Task: estimate the r2SCAN+rVV10 result for the (1 1 2) Y₂BaTe₄ surface (I4̄2d).
Answer: γ_surf 0.59 J/m^2

Task: estimate the r2SCAN+rVV10 result for ReW₂VZr₂O₁₆ (P1).
Answer: formation enthalpy -2.60 eV atom⁻¹

Q: What does r2SCAN+rVV10 give for PaInO₃ (R3m)?
A: The compression modulus is 97 GPa.

Task: estimate the r2SCAN+rVV10 result for Ga₄La₃Ba (Pmmm).
Answer: atomic volume 29.9 Å^3/atom

Task: estimate the r2SCAN result for LaSr₃H₉ (Pmma).
Answer: atomic volume 14.7 Å^3/atom

Task: estimate the RPBE result for the (1 1 0) Cd₂Ir₃P surface (P4₁32).
Answer: energy of hydrogen adsorption with the revised Perdew–Burke–Ernzerhof (RPBE) functional -0.66 eV

Q: What does r2SCAN give for Be₁₂BaB (Fm3̄c)?
A: The shear modulus is 99 GPa and the elastic modulus is 221 GPa.

Task: estimate the r2SCAN result for the (10-12) surface of Ta2Ga2C (P63/mmc).
Answer: work function Φ 4.04 eV

Task: estimate the r2SCAN result for ZrYb₄N₄ (P2/m) (remark: the magnetic order is undecided).
Answer: net magnetic moment μ 0.00 μB per atom

Q: What does r2SCAN+U give for MnNi₄Mg₃O₈ (I4/mmm) (remark: the magnetic order is undecided)?
A: The maximum atomic magnetic moment μ_max is 4.22 μ_B, the μ_0M_s is 0.39 T and the ferromagnetic stabilization energy relative to the lowest competing magnetic order is -91 meV per magnetic atom.

Q: What does r2SCAN+rVV10 give for Ga₂SbP (I4̄2d)?
A: The ρ_calc is 5.08 g cm⁻³, the energy above the lowest-energy combination of other phases is 34 meV per atom and the cohesive energy per atom is 3.43 eV atom⁻¹.

Task: estimate the r2SCAN result for the (0 1 1) GaTi₂N surface (Cmcm).
Answer: γ_surf 1.76 J/m^2